Compound  Symmetry  Method  Result
Sr2La4Ni7Ru5  C2/m  r²SCAN  volume per atom 17.5 Å3/atom
NaHf2Ta4Bi2  I4/mmm  r²SCAN, harmonic  minimum optical phonon frequency at q = 0 (r2SCAN, imaginary given as negative) 25 cm⁻¹; largest vibrational wavenumber at the Brillouin-zone centre (r2SCAN, LO shift omitted) 160 cm⁻¹; r2SCAN frequency of the softest cell-doubling mode (imaginary shown as negative) 10 cm⁻¹; phonon ω_min (r2SCAN, negative if imaginary, else 0) 0 cm⁻¹; maximum phonon wavenumber at the r2SCAN level 160 cm⁻¹; average phonon frequency (r2SCAN) 105 cm⁻¹